[RPBE//rev-vdW-DF2] elementary step CH3CC* + * → CH2CC* + H* on Ru(0001) (remark: not checked against measurements): reaction energy (each species adsorbed separately) = 0.34 eV